DFT results

According to r2SCAN meta-GGA, triclinic B₂GaOS₅Sr in P1, No. 1 has a mass density of 3.087 g cm⁻³, an average distance from each atom to its closest neighbor of 1.804 Å, a lattice parameter a of 5.469 Å, a b-axis length of 5.536 Å, a c-axis lattice parameter of 7.288 Å and a mean O NN distance of 1.337 Å. At the DFT (PBEsol) level, monoclinic potassium lithium thorium oxide (K₂Li₂ThO₄) in C2/m, No. 12 shows a K_0 of 49 GPa. According to DSH, monoclinic As₂NaO₇Y in C2, No. 5 has a theoretical bandgap of 8.13 eV. According to r2SCAN meta-GGA, rhombohedral intermetallic PdCu in R3̄m, No. 166 has a mass density of 10.52 g cm⁻³, an average distance from each atom to its closest neighbor of 2.631 Å, a lattice parameter a of 2.705 Å, a c-axis lattice parameter of 12.70 Å and a shortest interatomic distance involving Pd of 2.631 Å. According to r2SCAN meta-GGA, Rb2NbSeBr5 in I4mm has an average volume per atom of 33.3 Å^3/atom. According to MS-B86bl, orthorhombic cobalt zirconium tantalum silicide (Co₄ZrTaSi₄) in Cmmm, No. 65 has an average volume per atom of 12.9 Å^3/atom. According to PET-MAD-S 1.6 (machine-learned potential), rhombohedral Al₂In₃P₄Sb in R3m, No. 160 has a G_Hill of 30.54 GPa, a Young's modulus (Voigt–Reuss–Hill average) of 79.13 GPa, a second-order elastic constant C11 of 106.8 GPa, a second-order elastic constant C12 of 44.26 GPa, a second-order elastic constant C13 of 37.30 GPa and a second-order elastic constant C33 of 129.8 GPa. According to HSE06 hybrid DFT, HgN2 in C2/m has a theoretical bandgap of 1.65 eV.